Simulation summary

Dy2W3O12 (space group C2/c) / r²SCAN / bulk modulus: 82 GPa
RbKAgSb (space group P21/m), Mössbauer signal from 121Sb nuclei / r2SCAN+rVV10 / isomer shift against InSb (Sb): 1.10 mm/s / quadrupole coupling (Sb): 4.06 mm/s / field gradient Vzz (Sb): -9.26 ×10²¹ V/m² / field gradient's asymmetry (Sb): 0.73
Ca2EuSbBr3 (space group P4/mmm) / r2SCAN+rVV10 / theoretical least direct gap: 0.41 eV / theoretical band gap with spin-orbit coupling: 0.17 eV
V2Mo2Al (space group C2/m) / r²SCAN / net magnetic moment: 0.00 μB/atom
LiPuI3 (space group P21/m) / HSE / theoretical least direct gap: 0.47 eV
V4GaC2As (space group P-6m2) / r²SCAN / mean interband ε2 from 800 to 2500 nm: 39
GdAg6O8Cl (space group Fm-3m) / r²SCAN / quadrupole coupling size (O): 7.64 MHz / highest NQR line (O): 2.29 MHz
Ca4AuZn2 (space group I4/mmm) / r²SCAN / volume: 27.5 Å³/atom
DyUSe4 (space group C2/m) / r2SCAN+rVV10 / electron mass within layers: 5.5 m_e / electron density of states mass: 6.5 m_e / effective density of conduction states at 300 K: 4.2e+20 per cm³ / distance to the next conduction band of its spin: 0.03 eV / hole mass: 1.1 m_e / hole mass within layers: 0.85 m_e
C14H18Cl4 (space group P21/c) / r2SCAN+rVV10 / mean Bader charge (C): 0.02 e / mean Bader charge (H): 0.06 e / mean Bader charge (Cl): -0.32 e
NaAgMoO4 (space group Pnma) / r²SCAN / nearest neighbours (Mo–O): 1.77 Å / nearest neighbours (Ag–O): 2.28 Å / nearest neighbours (Na–O): 2.31 Å
Cs2PtBrCl5 (space group I4mm) / r2SCAN+rVV10 / nearest neighbours (Pt–Cl): 2.34 Å / nearest neighbours (Pt–Br): 2.47 Å / nearest neighbours (Cs–Cl): 3.61 Å